Calculated properties

Within PBEsol, Ti2FePt (P4/mmm) is found to have a C$_{13}$ of 160.3 GPa, a C$_{33}$ of 316.4 GPa, a C$_{44}$ of 34.69 GPa, a Poisson's ratio from the Hill-averaged bulk and shear moduli of 0.376, a polycrystalline longitudinal elastic wave velocity v$_{l}$ of 5.224 km/s and a transverse elastic wave velocity in the polycrystal of 2.326 km/s.

TiCo$_{6}$Si$_{6}$ (#191) was studied in PBEsol, where its C$_{13}$ equals 131.1 GPa, its C$_{33}$ equals 507.7 GPa, its C$_{44}$ equals 132.5 GPa, its maximum local spin moment equals 0.241 Bohr magnetons, its Poisson's ratio from the Hill-averaged bulk and shear moduli equals 0.235 and its polycrystalline longitudinal elastic wave velocity v$_{l}$ equals 8.062 km/s.

Rb2KAt3 (P-3m1) was studied in PBEsol, where its C$_{13}$ equals 8.73 GPa, its C$_{33}$ equals 13.70 GPa, its C$_{44}$ equals 8.51 GPa, its Poisson's ratio from the Hill-averaged bulk and shear moduli equals 0.299, its polycrystalline longitudinal elastic wave velocity v$_{l}$ equals 1.900 km/s and its transverse elastic wave velocity in the polycrystal equals 1.018 km/s.

Within PBEsol, Co3PtPd (R3m) is found to have a C$_{13}$ of 135.0 GPa, a C$_{33}$ of 415.1 GPa, a C$_{44}$ of 94.62 GPa, a maximum local spin moment of 1.908 Bohr magnetons, a Poisson's ratio from the Hill-averaged bulk and shear moduli of 0.292 and a polycrystalline longitudinal elastic wave velocity v$_{l}$ of 5.520 km/s.

Within PBEsol, BaRhO$_{6}$I (#149) is found to have a C$_{13}$ of 56.99 GPa, a C$_{33}$ of 118.7 GPa, a C$_{44}$ of 36.03 GPa, a Poisson's ratio from the Hill-averaged bulk and shear moduli of 0.326, a polycrystalline longitudinal elastic wave velocity v$_{l}$ of 5.175 km/s and a transverse elastic wave velocity in the polycrystal of 2.628 km/s.

Hf$_{4}$SnS$_{3}$Se$_{7}$ (#156) was studied in rVV10, where its C$_{13}$ equals 11.99 GPa, its C$_{33}$ equals 40.89 GPa, its C$_{44}$ equals 9.78 GPa and its Poisson's ratio from the Hill-averaged bulk and shear moduli equals 0.246.

Within PBEsol, Co$_{3}$PdNi$_{2}$ (#187) is found to have a C$_{13}$ of 137.9 GPa, a C$_{33}$ of 401.2 GPa, a C$_{44}$ of 81.88 GPa, a maximum local spin moment of 1.818 Bohr magnetons, a Poisson's ratio from the Hill-averaged bulk and shear moduli of 0.312 and a polycrystalline longitudinal elastic wave velocity v$_{l}$ of 6.000 km/s.

Within PBEsol, AgCd$_{2}$GaSe$_{4}$ (#121) is found to have a C$_{13}$ of 48.91 GPa, a C$_{33}$ of 67.06 GPa, a C$_{44}$ of 23.40 GPa, a Poisson's ratio from the Hill-averaged bulk and shear moduli of 0.362, a polycrystalline longitudinal elastic wave velocity v$_{l}$ of 3.710 km/s and a transverse elastic wave velocity in the polycrystal of 1.724 km/s.